DFT results

Formula; System; Functional; Remark; Result
a bilayer of GaSe-type GaInSe2 (Se-Ga-In-Se from the bottom) in AbbA AbbA stacking; sites lettered from the bottom, anions in capitals; r²SCAN+rVV10; not checked against measurements; "energy referenced to the AbbA BccB configuration 76.00 meV per unit cell; vertical distance between the nearest atomic planes of adjacent layers 3.906 Å; change in electrostatic potential from the bottom vacuum to the top vacuum -462.2 mV"
a bilayer of GaSe-type Ga2SSe (S-Ga-Ga-Se from the bottom) on GaSe-type Ga2SSe (Se-Ga-Ga-S from the bottom) midway between AbbA BccB and AbbA CaaC stacking; sites lettered from the bottom, anions in capitals; HSE06-D3(BJ) on r²SCAN+rVV10 geometries; "not checked against measurements; sensitive to the layer spacing, which this method didn't relax"; energy referenced to the AbbA BccB configuration 21.17 meV per unit cell